{"formula": "monoclinic HfO₂", "sg": "P2₁/c, #14", "case": "(Liᵢ–Y_Hf) defect complex, charge +1, spin 1/2, about C1 symmetry", "xc": "r2SCAN on HSE06 geometries", "remark": "a lower, rearranged state exists", "net spin on all the Hf atoms [electrons]": -0.05, "net spin on all the Li atoms [electrons]": 0.00, "net spin on all the O atoms [electrons]": 1.05, "net spin on all the Y atoms [electrons]": -0.01}